Computed values

Q: What does MEAM (force field) give for Mn4Fe in I4/m (remark: doubtful: it relaxed to a cell whose proportions differ from the given one's by over 8%)?
A: The min. optical phonon freq. at Γ (imag. as negative) is 158.4 1/cm.

Task: estimate the MACE-MPA-0 (machine-learned potential) result for Co12Ag3Pd in P-6m2 (remark: without LO-TO splitting).
Answer: highest optical phonon frequency at Γ 286 1/cm

Q: What does DFT-HSE06 give for VTe in Cmcm ((001) plane strained biaxially by +2%)?
A: The calculated bandgap energy is 0.20 eV.

Task: estimate the PBE0 result for B3N2P in Fmm2 (at a pressure of 1 GPa).
Answer: threshold energy for strong absorption (10 per micrometer) 3.959 eV, optical reflectance for 589 nm light 17.36 %, n at 589 nm 2.428, extinction coefficient at 589 nm 0.000, n at 193 nm 1.805 and extinction coefficient at 193 nm 0.810

Q: What does DFT-r2SCAN give for Rh ((110) plane strained biaxially by -2%)?
A: The average DOS within approximately ±0.2 eV of the Fermi level is 1.219 states/eV per atom, the ⟨vF⟩ is 6.430 10⁵ m/s, the strain energy Es is 21.35 meV/atom and the ⟨σ∥⟩ (tension positive) is -12.76 GPa.

Task: estimate the r²SCAN+rVV10 result for ordered GeSe0.25Te0.75 in Pm.
Answer: minimum first-shell distance around Te 2.795 Å and longest Te bond length in the first coordination shell 3.305 Å

Q: What does WC give for rock-salt HfN in Fm-3m (+2.4% uniaxial strain along [111], other dimensions held)?
A: The average DOS within approximately ±0.2 eV of the Fermi level is 0.311 states/eV per atom, the ⟨vF⟩ is 10.48 10⁵ m/s, the strain energy Es is 8.815 meV/atom and the axial stress under uniaxial loading (tensile positive) is 10.15 GPa.

Task: estimate the HSE06+D3(BJ) result for Zr3S2Se2Te2 in P-3m1 ((0001) plane strained biaxially by -2%).
Answer: calculated bandgap energy 0.00 eV

Task: estimate the DD-r²SCANH result for Y2Ga4ScAlN8 in Amm2.
Answer: threshold energy for strong absorption (10 per micrometer) 4.312 eV, optical reflectance for 589 nm light 16.98 %, n at 589 nm 2.401, extinction coefficient at 589 nm 0.000, n at 193 nm 2.906 and extinction coefficient at 193 nm 1.571

Q: What does DFT-HSE06 give for Al6C3N2 in R-3m (+1% [1-100] uniaxial strain)?
A: The calculated bandgap energy is 0.26 eV.

Task: estimate the DFT-PBEsol result for TiNb2Sn in P42/mmc.
Answer: ΔHf -0.25 eV atom⁻¹

Task: estimate the DFT-HSE06 result for In2Se in C2/m (at a pressure of 4 GPa).
Answer: average DOS within approximately ±0.2 eV of the Fermi level 0.148 states/eV per atom